Calculated properties

| Compound | Space group | Case | Theory | Remark | Result |
|---|---|---|---|---|---|
| boron nitride (BN) | F-43m, cubic | titanium atom occupying a boron lattice site, charge -1, spin 1, about Td symmetry, nucleus: B with 4 N at 1.49 to 1.59 Å, 2.61 Å from the atom with the most spin, mean of 12 alike | HSE06 | - | e²qQ/h for ¹¹B -0.67 MHz; quadrupolar asymmetry parameter η$_Q$ 0.74; net unpaired spin inside the atomic Voronoi polyhedron 0.013 electrons; s-orbital spin population in the atom's PAW sphere 0.003 electrons; p contribution to the site's PAW-sphere spin magnetisation 0.004 electrons |
| amorphous oxide of In and Ga in the atomic ratio 1:5 | - | O atom (neighbours Ga at 1.78 Å (which has 4 O), Ga at 1.79 Å (4 O)), defect-free, quenched sample 6, 1 eV broadening, energy scale calibrated to ZnO's measured peak | r²SCAN with half a core hole | not checked against measurements; a learned potential made the glass | σ$_{peak}$ (O K-edge absorption, 1st of 3 peaks) 0.99 Mb; O K-edge XANES peak height (absolute cross section, 2nd of 3 peaks) 1.08 Mb; O K-edge XAS peak height (absolute cross section, 3rd of 3 peaks) 0.58 Mb |
| H/Si(110) surface, H-covered everywhere but the reaction site | - | reaction NH3(g) → NH2* + H* (dissociative adsorption) at two top atoms that face each other across a trough (bare Si and bare Si), 1.25 nm² cell | r²SCAN+rVV10 | not checked against measurements | adsorption energy of the reactant before it reacts (negative values mean binding) -1.61 eV; E$_{rxn}$ (product vs. separated reactants) -2.48 eV |
| monoclinic hafnia | P2$_1$/c, monoclinic | pair made of an oxygen vacancy and a carbon atom occupying an oxygen lattice site, on the O site with 4 Hf neighbours at a mean 2.20 Å and the O site with 3 Hf neighbours at a mean 2.08 Å, net spin 1 μB at charge -1 and 0 μB at charge -2, in a metastable form at charge -2 | DD-r²SCAN | such values missed their lab check | relaxation energy in charge state -1, from the equilibrium geometry of charge state -2 1.01 eV; HR factor, q = -1, starting at the q = -2 geometry 34; effective phonon frequency ħΩ for charge state -1 in the -1/-2 configuration coordinate diagram 24 meV; relaxation energy in charge state -2, from the equilibrium geometry of charge state -1 0.93 eV; HR factor, q = -2, starting at the q = -1 geometry 31; effective phonon frequency ħΩ for charge state -2 in the -1/-2 configuration coordinate diagram 23 meV |
| amorphous oxide of In and Ga in the atomic ratio 3:1 | - | O atom (neighbours In at 2.03 Å (which has 4 O), In at 2.11 Å (5 O), In at 2.13 Å (6 O); 3.08 Å from the defect) at an O vacancy (charge +2; the missing O was bonded to 2 In and 1 Ga; nearest metals Ga at 2.0 Å, In at 2.5 Å, In at 3.0 Å, In at 3.2 Å and Ga at 3.4 Å) | r²SCAN ΔSCF | not checked against measurements; a learned potential made the glass; includes a lasting rearrangement of the glass; without the cell's charged background, about 0.2 eV higher per unit of positive charge | O 1s chemical shift in binding energy, referenced to the average of all O sites in the defect-free film -0.36 eV |
| NbBr$_5$ + SiCl$_4$ → NbBr$_4$Cl + SiBrCl$_3$ (gas-phase ligand exchange) | - | - | transition-state theory with Eckart tunneling on r²SCAN-D4//ωB97X-D3(BJ) | not checked against measurements | log10 rate constant (cm3 molecule-1 s-1, 100 °C, high-P limit) -29.6; log10 rate constant (cm3 molecule-1 s-1, 200 °C, high-P limit) -26.6; log10 rate constant (cm3 molecule-1 s-1, 300 °C, high-P limit) -24.6; log10 rate constant (cm3 molecule-1 s-1, 400 °C, high-P limit) -23.2 |
| amorphous Ga$_2$O$_3$ | - | O atom (bonded to 3 Ga; 2.88 Å from the defect) at an O vacancy holding one H (charge -1; as H on metal; the missing O was bonded to 3 Ga; nearest metals Ga at 1.9 Å, Ga at 2.0 Å, Ga at 2.2 Å, Ga at 3.0 Å and Ga at 3.2 Å) | r2SCAN | such values missed their lab check; a learned potential made the glass; metals trap two of the electrons | electric quadrupole coupling constant C_Q of the O-17 nucleus 5.33 MHz; η$_Q$ 0.40 |
| the aqueous cleavage of the Si-O bond of Si(CH3)2-O in the ring Si(CH3)2O(SiH2O) (a cluster model of a low-k organosilicate) by HF | - | 3 further explicit waters, etchant at 1 mol/L, associative path | r²SCAN-D4/SMD//B3LYP-D4 | this method missed its lab check | complexation free energy at 25 °C (reactant complex minus separated reactants) 26.4 kJ mol⁻¹; free energy of the product complex with respect to the isolated reactants at 25 °C -94.5 kJ mol⁻¹ |
| Hf$_{0.5}$Zr$_{0.5}$O$_2$:(Sc,P) in the polar Pca2₁ phase, on 6.25% and 6.25% of cation sites respectively | - | stress-free, one quasi-random Hf14Zr14Sc2P2O64 cell, single domain, axis 1 the long one and 3 along the polarization as counted from fluorite | r²SCAN+rVV10 | not checked against measurements; uncertain, as one strain is very soft; linear only in small strains | piezoelectric strain coefficient d$_{31}$ -0.9 pm/V; piezoelectric strain coefficient d$_{32}$ -3.9 pm/V; piezoelectric strain coefficient d$_{15}$ 5.3 pm/V; piezoelectric strain coefficient d$_{24}$ 10.3 pm/V |
| amorphous oxide of In and Zn in the atomic ratio 1:5 | - | O atom (bonded to 4 Zn; 3.41 Å from the defect) at an O vacancy (charge +2; the missing O was bonded to 4 Zn; nearest metals Zn at 1.7 Å, Zn at 2.4 Å, Zn at 2.7 Å, Zn at 2.9 Å and In at 3.1 Å) | r2SCAN | not checked against measurements; a learned potential made the glass; includes a lasting rearrangement of the glass; without the cell's charged background, about 0.2 eV higher per unit of positive charge; with the core hole its sign may differ | initial-state chemical shift of the O 1s binding energy from its mean in the defect-free film -0.25 eV; O 1s binding energy shift in the initial-state approximation, relative to the same atom without the defect -0.26 eV |
| a-SrTiO$_3$ | - | reaction Ti-O + NH3 → Ti-NH2 + H-O of one molecule with one Ti-O bond, at one 1.92 Å bond picked as typical, with the attacked Ti bonded to 5 O, and the leaving O to 3 Ti and 2 Sr at angles of 84°, 92°, 102° and 114° to the bond | r²SCAN on r²SCAN+rVV10 geometries | the same calculation in r2SCAN+rVV10 missed its lab check on reaction energies; a learned potential made the glass; other bonds change too; the search is unsure in glasses with a metal; the attacked bond doesn't fully break | reaction energy relative to the gas-phase molecule and the pristine glass (negative = exothermic) 1.46 eV |
| H-covered Si$_{0.5}$Ge$_{0.5}$(100)(2×1) (two H per dimer, one on each atom) | - | recoil ejection of SiH from the surface, kick 50° from the outward normal at a random open azimuth to the group SiH as a whole, which has 3 Si-Ge bonds to the surface and whose Si lies 1.47 Å below the highest atom, 1.22 nm² cell at 0 K | r2SCAN | not checked against measurements | unrelaxed removal energy of neutral SiH (all atoms fixed) 6.52 eV |
| diamond (carbon) | - | pair made of nitrogen at a substitutional site and beryllium at a substitutional site, charge +1, spin 1, about C3v symmetry | DD-PBE0 on HSE06 geometries | - | integrated spin density summed over all Be sites 0.21 electrons; integrated spin density summed over all C sites 1.78 electrons; integrated spin density summed over all N sites 0.01 electrons |
| zinc(II) oxide (ZnO) | - | cobalt atom occupying a zinc lattice site, neutral, 3 unpaired electrons | r2SCAN | - | interatomic separation r(Co-O) for the 3 O atoms closest to Co 1.97 angstrom; longitudinal force constant Φ$_L$(Co–O) for the 3 O atoms nearest to Co 6.2 eV/Å²; distance between Co and its 4th closest O neighbour 1.98 angstrom; bond-stretching force constant k between Co and its 4th closest O atom 5.6 eV/Å² |
| rock salt-type AlN:Sr,Sn (8.33% Sr, 8.33% Sn, relative to all cations) | - | stress-free, one quasi-random Al40Sr4Sn4N48 cell | LDA | not checked against measurements | lattice parameter a 4.195 angstrom |
| cubic yttria | - | pair made of a germanium atom occupying an yttrium lattice site and a germanium atom occupying an yttrium lattice site, charge -1, spin 1/2, on the Y site with 6 O at a mean 2.28 Å and the Y site with 6 O at a mean 2.28 Å, about C1 symmetry, nucleus: O with 1 Ge at 1.87 Å and 3 Y at 2.36 to 2.45 Å, 1.87 Å from the atom with the most spin | r²SCAN on HSE06 geometries | this charge is never the stable one; in a test radical the isotropic part was over 25% off the all-electron value | a$_{iso}$(¹⁷O) -75.8 MHz; electron–nuclear dipolar coupling constant T for ¹⁷O (A∥ = A$_{iso}$ + 2T) -17.3 MHz |
| zinc-blende GaAs | F-43m | Mo on Ga's site, in its lowest form at each charge | r2SCAN | the spin is unsure | relaxation volume in charge state 0 3.0 Å3; min. slope of formation energy vs. (001) biaxial tensile strain across orientational variants of the defect, charge 0 -23 meV/%; maximum dE_f/dε over defect orientations for biaxial tensile strain in the (001) plane, charge state 0 0 meV/%; rate of change of the formation energy with uniaxial-stress tensile strain along [110], q = 0, lowest value over orientations -12 meV/%; strain sensitivity of the defect formation energy under [110] uniaxial tensile stress, signed maximum over orientations (q = 0) 0 meV/% |
| CH$_3$CH(CH$_3$)OH* → CH$_3$CH(CH$_3$)O* + H* on Mo(110) already carrying 3.6 × 10¹⁴ PF$_3$/cm² | - | 1.12 nm² cell | optB88-vdW//rev-vdW-DF2 | the same calculation in rev-vdW-DF2 missed its lab check on clean surfaces' barriers | activation energy from the adsorbed reactant 0.51 eV; change in apparent activation energy relative to the clean surface, both measured from the gas phase -0.26 eV |
| free-standing TiO$_2$ in the rutile structure (P42/mnm, (001) slab, thickness = 10 cation layers) | - | 2×2 cell, with 8 HF taken up on each face per 84 Å² cell | LDA on r²SCAN+rVV10 geometries | not checked against measurements; these methods wrongly put other TiO2 phases below rutile | total energy referenced to the bulk P42/mnm rutile phase and isolated HF molecules (T = 0 K) -343.5 meV per cation |
| ZrO$_2$:(Sc,Mo) in the polar Pca2₁ phase, on 12.5% and 6.25% of cation sites respectively | - | stress-free, one quasi-random Zr26Sc4Mo2O64 cell, single domain, axis 1 the long one and 3 along the polarization as counted from fluorite | HSE06 | not checked against measurements | elastic constant C$_{44}$ 72 GPa; elastic constant C$_{55}$ 47 GPa; elastic constant C$_{66}$ 92 GPa |
| inward diffusion of N at the Ir(111) surface | - | 1.7 N atoms/nm², from its most stable site up to 2.15 Å deep to that 2.15 to 4.3 Å deep | BEEF-vdW on rescaled rev-vdW-DF2 geometries | not checked against measurements; not the effective barrier, as the route passes a lower minimum that would trap the atom | E$_{TS}$ − E$_{IS}$ without zero-point energy 3.30 eV |
| amorphous 3:2:1 indium-gallium-zinc oxide | - | O atom (neighbours Ga at 1.90 Å (which has 4 O), Ga at 1.95 Å (5 O), In at 2.07 Å (6 O)), defect-free, quenched sample 3, 1 eV broadening, energy scale calibrated to ZnO's measured peak | r²SCAN with half a core hole | not checked against measurements; a learned potential made the glass | σ$_{peak}$ (O K-edge absorption, 1st of 4 peaks) 0.87 Mb; O K-edge XANES peak height (absolute cross section, 2nd of 4 peaks) 0.98 Mb; O K-edge XAS peak height (absolute cross section, 3rd of 4 peaks) 0.97 Mb; O K-edge absorption cross section at the 4th of 4 peaks 0.64 Mb |
| hydrolytic cleavage of the silicon–carbon bond of the low-k organosilicate model compound Si(OH)$_3$-CH$_3$ by H$_3$O⁺ in aqueous acid | - | 2 further explicit waters, etchant at 1 mol/L, dissociative path | DLPNO-CCSD(T)/CBS//B3LYP-D4 plus ωB97M-V/SMD solvation | this method missed its lab check; probably too high, as the hydronium must stay beside the bond | complexation free energy at 25 °C (reactant complex minus separated reactants) 25.0 kJ mol⁻¹; Gibbs energy of the first transition state relative to the separated reactants (Si-C breaks and H transfer, 25 °C) 170.8 kJ/mol; Gibbs energy of the first intermediate relative to the separated reactants (with the bond broken and nothing in its place, 25 °C) 129.5 kJ/mol; G(INT2) − G(separated reactants) at 25 °C (bond cleaved, no new bond in its place) 142.4 kJ mol⁻¹; ΔG‡(TS3) relative to separated reactants (Si–O formation + 2 H transfers, 25 °C) 150.3 kJ mol⁻¹; free energy of the product complex with respect to the isolated reactants at 25 °C -55.0 kJ mol⁻¹ |
| lithium-doped Hf$_{0.5}$Zr$_{0.5}$O$_2$ in the polar Pca2_1 phase, Li on 6.25% of cation sites with compensating V_O on 4.69% of O sites | - | stress-free, one quasi-random Hf15Zr15Li2O61 cell, single domain, axis 1 the long one and 3 along the polarization as counted from fluorite | r2SCAN | not checked against measurements; the polar phase is strongly distorted; functionals disagree widely | piezoelectric strain coefficient d$_{33}$ 0.4 pm/V; thin-film piezoelectric coefficient d33,f along c, substrate-clamped 0.01 pm/V |